Simulation summary

Formula & Space group & System & Theory & Formation energy E$_{f}$ [eV] \\
\hline
Pd2AuZn3 & P4/mmm & neutral Zn-on-Pd antisite, 24-atom cell, from the pure elements & DFT (PBEsol) & 1.20 \\